{"compound": "tetragonal MgAu5Cu4", "space_group": "P4/mmm, No. 123", "system": "neutral Mg monovacancy, 40-atom supercell", "method": "r²SCAN+SOC", "near-Fermi-level density of states (DOS, window half-width ≈ 0.4 eV) [states/eV per atom]": 0.291}
{"compound": "monoclinic CrTe2I", "space_group": "C2/m, No. 12", "system": "two-dimensional crystal, 2-layer-thick film", "method": "HISS", "conduction-band effective mass [m_e]": 0.40}
{"compound": "NbRh4Al5", "space_group": "P4/mmm", "method": "PET-MAD-S 1.6 (machine-learned potential)", "bulk elastic modulus [GPa]": 169}
{"compound": "tetragonal In4NAs3", "space_group": "P-4m2, No. 115", "system": "neutral N self-interstitial, 32-atom supercell", "method": "r2SCAN meta-GGA", "maximum host-atom displacement [Å]": 0.631}
{"compound": "tetragonal Hf5Se4", "space_group": "I4/m, No. 87", "system": "neutral Se monovacancy, 27-atom supercell", "method": "r2SCAN meta-GGA", "average nearest-neighbor outward relaxation at the defect site [Å]": -0.025, "maximum host-atom displacement [Å]": 0.082}
{"compound": "orthorhombic MgNiSn2", "space_group": "Cmmm, No. 65", "method": "GAM", "remark": "doubtful: it includes the strain energy of another functional's geometry", "heat of formation [eV atom⁻¹]": 0.09}
{"compound": "MgMoF6", "space_group": "C2/m", "method": "vdW-DF-C09", "theoretical largest eigenvalue gap in the neighborhood of the Fermi level [eV]": 3.474, "theoretical occupied-unoccupied gap [eV]": 0.000}
{"compound": "rhombohedral Ba2AuN", "space_group": "R-3m, No. 166", "method": "HSE06 hybrid DFT", "lattice parameter a [Å]": 4.066, "cell parameter along the c axis [Å]": 23.98, "crystal density [g cm⁻³]": 7.048, "mean nearest-neighbour distance [Å]": 2.940, "shortest nearest-neighbor distance [Å]": 2.772}
{"compound": "monoclinic Cd2ZnWO6", "space_group": "P21/c, No. 14", "system": "Sb substitutional on Zn, 1-in-4 replacement", "method": "SG4", "remark": "doubtful: it includes the strain energy of another functional's geometry", "ΔE_sub [eV]": 1.95}
{"compound": "tetragonal CuAuLi8", "space_group": "I41/a, No. 88", "method": "r²SCAN+SOC", "theoretical E_gap [eV]": 0.00}
{"compound": "BiRuF6", "space_group": "R-3", "system": "Ti substituting for Ru, 1 in 4", "method": "r2SCAN meta-GGA", "remark": "doubtful: the moment doesn't fit the electron count, so bands are partly filled on this k-mesh", "theoretical largest eigenvalue gap in the neighborhood of the Fermi level [eV]": 0.458, "theoretical occupied-unoccupied gap [eV]": 0.000}
{"compound": "tetragonal YZrCo2", "space_group": "P4/mmm, No. 123", "system": "W substitutional on Zr, 1-in-8 replacement", "method": "DFT (PBEsol)", "ΔE_sub [eV]": 1.28}
{"compound": "orthorhombic AgMnSnSe4", "space_group": "Imma, No. 74", "system": "Cu substitutional on Ag, 1-in-4 replacement", "method": "HSE06 hybrid DFT", "cell spin magnetic moment [μB]": 15, "highest spin magnetic moment among all atomic sites [μB]": 3.964}
{"compound": "tetragonal VPd9Sn2", "space_group": "P4/mmm, No. 123", "method": "PBEsol+DMFT", "maximum dynamically screened moment of a d shell in the paramagnetic state [μB]": 1.678, "largest instantaneous d-shell magnetic moment [μB]": 2.406}
{"compound": "hexagonal Au2Ga2Sb", "space_group": "P63/mmc, No. 194", "method": "HSE06 hybrid DFT", "near-Fermi-level density of states (DOS, window half-width ≈ 0.4 eV) [states/eV per atom]": 0.317}
{"compound": "monoclinic SnPtSSe3", "space_group": "Cm, No. 8", "system": "two-dimensional crystal, 1 monolayer", "method": "TASK", "remark": "doubtful", "electron affinity [eV]": 4.54}